* AlB3Sb4 in No. 8: r2SCAN formation energy from the elements 0.31 eV per atom
* PdAuSn4 in No. 123: WC formation energy from the elements -0.29 eV per atom
* Ba4SiGeO4Se4 in No. 6: MACE-MPA-0 (machine-learned potential) formation energy from the elements -2.10 eV per atom
* VWS2Te2 in No. 187: r²SCAN+rVV10 formation energy from the elements -0.55 eV per atom
* Ba2IrNi in R3m: r²SCAN+rVV10 formation energy from the elements -0.16 eV per atom
* WPd2 in No. 71: PBEsol formation energy from the elements -0.12 eV per atom
* AgAuBr4 in No. 15: r²SCAN+D3(BJ)-ATM+SOC formation energy from the elements -0.49 eV per atom
* ScAlPAs in No. 8: r2SCAN formation energy from the elements -0.86 eV per atom
* K2SnHfTe4 in P2/m: PBEsol formation energy from the elements -0.80 eV per atom
* Zr2As in I4/mmm: MS2 (remark: doubtful: it includes the strain energy of another functional's geometry) formation energy from the elements -0.99 eV per atom
* LiScAuAl in No. 216: LDA formation energy from the elements -0.73 eV per atom
* MgAlInSe4 in No. 74: r²SCAN+D3(BJ) (remark: doubtful: it includes the strain energy of another functional's geometry) formation energy from the elements -1.01 eV per atom